[r²SCAN] GaAgS2 (R3m, #160): mass per unit volume = 5.261 g cm⁻³, average nearest-neighbor distance = 2.437 angstrom, lattice parameter a = 3.571 angstrom, unit cell dimension c = 20.72 angstrom, shortest distance between silver and a neighbouring atom = 2.410 angstrom; vs observed: GaAgS2 (chalcopyrite, I-42d): density 4.7 g/cm³ (298 K)
[PBEsol] Ag2SiS3 (Cc, #9), at 8 GPa: mass per unit volume = 5.402 g cm⁻³, average nearest-neighbor distance = 2.197 angstrom, distance from sulfur to the closest atom in its first coordination shell = 2.056 angstrom, longest S bond length in the first coordination shell = 3.137 angstrom, (V − V0)/V0 = -14.80 %; vs observed: Ag2SiS3 (monoclinic, P21/c) at ambient pressure: density 4.3988 g/cm³ (calculated from X-ray cell)
[N12] CdCaCs2Sb2 (P-4m2, #115): bulk modulus K = 16 GPa
[r²SCAN] AlB2 (P6/mmm, #191): phonon resistivity ρph perpendicular to c at T = 300 K = 4.194 μΩ-cm, phonon-limited resistivity along the c axis at 300 K = 3.501 μΩ-cm, electron-phonon coupling parameter = 0.473, conduction-electron mean free path at 300 K = 27.41 nm
[GFN1-xTB (tight binding)] Al5GaPAs5 (P3m1, #156): bulk modulus K = 66 GPa
[r²SCAN] GaCo2Ge2 (P-3m1, #164): intrinsic resistivity at 300 K = 12.3 μΩ-cm
[HSE06] AuRh (P-6m2), on the lattice of IrRh: frequency of the lowest Γ-point optical mode (negative values denote imaginary frequencies) = 123.8 cm-1
[HSE06] Mo3Ta2W (Cmm2, #35): Debye temperature (elastic) = 352.1 K
[PBEsol] Zn3MgSe3Te (Amm2, #38), biaxially strained by +3% in the (001) plane (remark: doubtful): static dielectric constant κ = 10.3
[rev-vdW-DF2] 1T-HfS2, uniaxial [11-20] strain of -1.5%: frequency of the lowest Γ-point optical mode (negative values denote imaginary frequencies) = 147.4 cm-1, direction-averaged lattice contribution to the thermal conductivity at 300 K = 12.52 W/mK, phonon thermal conductivity κph in the plane normal to c at 300 K = 17.20 W/mK, c-axis lattice thermal conductivity at 300 K = 3.142 W/mK, directionally averaged lattice thermal conductivity at 300 K without isotope scattering = 12.60 W/mK
[rev-vdW-DF2] CsBaIrH6 (F-43m): formation energy = -0.49 eV/atom
[r²SCAN+D3(BJ)] BSe (R-3m, #166), biaxially strained by -2% in the (0001) plane: lattice parameter a = 3.186 angstrom, mass per unit volume = 4.770 g cm⁻³, average nearest-neighbor distance = 1.871 angstrom, distance from selenium to the closest atom in its first coordination shell = 2.063 angstrom, longest Se bond length in the first coordination shell = 2.063 angstrom
[r²SCAN+D3(BJ)] ZrPt2S2Se4 (P3m1), +4.5% shear strain between [11-20] and [1-100]: N(E) within ~0.2 eV of EF = 0.102 states/eV per atom, total energy per atom referenced to zero strain = 7.840 meV atom⁻¹, shear stress component = 2.592 GPa
[mBEEF] Al5Rh4Ta (P4/mmm, #123) (remark: doubtful: it includes the strain energy of another functional's geometry): formation energy = -1.09 eV/atom
[PBEsol] PdBaS2O6 (C2/c, #15), constrained to the BaPdSe2O6 lattice: frequency of the lowest Γ-point optical mode (negative values denote imaginary frequencies) = 29.17 cm-1, average ε∞ = 3.572, direction-averaged n(0) = 1.890
[LDA] SrPtSeO6 (P312) (remark: doubtful: it includes the strain energy of another functional's geometry): formation energy = -1.62 eV/atom
[LMBJ] MnRb2I4 (I4/mmm, #139): calculated band-gap energy = 2.66 eV
[TASK] MoRhNi (P63/mmc), on the lattice of TaRhNi: calculated band-gap energy = 0.00 eV
[HSE06] L12 Al3Ti (Pm-3m, #221), biaxially strained by -0.5% in the (001) plane (remark: without LO-TO splitting): highest optical phonon frequency at Γ = 359 cm-1
[PBEsol] Na2KCsTe2 (P4mm, #99): average ε∞ = 4.429, direction-averaged n(0) = 2.104, Δn (ne − no) = -0.028
[SevenNet-l3i5 (machine-learned potential)] InSn3O (Pm-3m, #221): frequency of the lowest Γ-point optical mode (negative values denote imaginary frequencies) = -237.7 cm-1
[HSE06] CdAuNiSr (R3m, #160), constrained to the SrNiAuZn lattice: N(E) within ~0.2 eV of EF = 0.317 states/eV per atom, Fermi velocity averaged over the Fermi surface = 7.242 10⁵ m/s
[HSE06] Zn2AgTi (Fm-3m, #225): volume per atom = 15.5 Å^3/atom
[PET-MAD-S 1.6 (machine-learned potential)] Ra2ZrSnO6 (Fm-3m), +2% biaxial strain in the (001) plane, other dimensions held: total energy per atom referenced to zero strain = 12.55 meV atom⁻¹, average in-plane stress (tensile positive) = 6.358 GPa
[r²SCAN+rVV10] InF (I4/mmm): volume per atom = 22.7 Å^3/atom
[PET-MAD-S 1.6 (machine-learned potential)] Ga2At3 (I41/amd, #141), biaxially strained by +0.75% in the (110) plane: volume per atom = 37.9 Å^3/atom
[PBEsol+U] La2Ni2Ga (Immm): N(E) within ~0.2 eV of EF = 0.756 states/eV per atom
[HSE06] TiSiC2 (P-4m2, #115), at 4.5 GPa: calculated Eg (direct) = 1.536 eV
[r²SCAN] Li2MgSbS4 (I-42m, #121): formation energy = -1.02 eV/atom
[PBEsol] BeCd2ZnTe4 (R3m): calculated band-gap energy = 1.02 eV
[PBEsol] W2GeC (P63/mmc, #194), constrained to the Nb2GeC lattice (remark: without LO-TO splitting): highest optical phonon frequency at Γ = 588 cm-1
[PBEsol] SnGe2SiO8 (P-4, #81): formation energy = -1.86 eV/atom